First-principles data

| crystal | symmetry | system | functional | length of lattice vector a [angstrom] | unit-cell parameter b [angstrom] | lattice constant c [angstrom] | average distance from the impurity site to the 4 nearest atoms [angstrom] | relative variation of the volume per atom [%] |
|---|---|---|---|---|---|---|---|---|
| orthorhombic Zn4MgO5 | Imm2 | point defect Fe_Zn (site 1 of 2), Fe doping level: 25% | DFT (PBEsol) | 3.185 | 16.24 | 4.576 | 1.979 | 0.311 |